DFT results

LuCr4Al8 in I4/mmm, No. 139, neutral Lu-on-Al antisite defect (12-fold site), 26-atom cell, from the pure elements by PET-OMat-S (machine-learned potential) → formation energy 1.98 eV
SnPt2S2Se4 in C2/m, No. 12, neutral Sn-on-Pt antisite defect, 27-atom cell, from the pure elements by MACE-MPA-0 (machine-learned potential) (remark: doubtful: it includes the strain energy of another functional's geometry) → formation energy 0.30 eV
ordered Sn0.375Si0.125Ge0.5 in Amm2, No. 38, neutral Ge-on-Si antisite defect, 32-atom cell, from the pure elements by HSE06 (remark: doubtful: it includes the strain energy of another functional's geometry) → formation energy -0.22 eV
PtNi3Al4 in I4/mmm, neutral Al vacancy (next to 6 Al, 6 Ni and 2 Pt), 32-atom cell, from the pure elements by HSE06 (remark: doubtful: it includes the strain energy of another functional's geometry) → formation energy 2.52 eV